Q: What does DFT (r2SCAN) give for AlGa₂N₂P (Imm2, #44) (remark: without LO-TO splitting)?
A: The top optical phonon is 666 cm-1.

Task: estimate the rVV10 result for aluminum monotelluride (Fm3̄m, #225) (remark: without LO-TO splitting).
Answer: top optical phonon 106 cm-1

Task: estimate the DFT (r2SCAN) result for NaMgBN2 (I-4m2) (-2.25% uniaxial strain along [001], other dimensions held) (remark: without LO-TO splitting).
Answer: top optical phonon 1732 cm-1

Q: What does DFT (PBEsol) give for Sc3As2 (R-3m) (remark: without LO-TO splitting)?
A: The top optical phonon is 344 cm-1.

Task: estimate the PET-OMat-S (machine-learned potential) result for GaInCdTe₄ (I4̄, #82) (remark: without LO-TO splitting).
Answer: top optical phonon 197 cm-1

Q: What does DFT (r2SCAN) give for AuHg2GaTe4 (I-42m) (remark: without LO-TO splitting)?
A: The top optical phonon is 187 cm-1.

Q: What does DFT (r2SCAN) give for AuPdTi₆ (Pm3̄, #200) (remark: without LO-TO splitting)?
A: The top optical phonon is 296 cm-1.

Task: estimate the DFT (r2SCAN) result for Pd₂Co₃Fe (P2/m, #10) (on the lattice of FeCo3Ni2) (remark: without LO-TO splitting).
Answer: top optical phonon 361 cm-1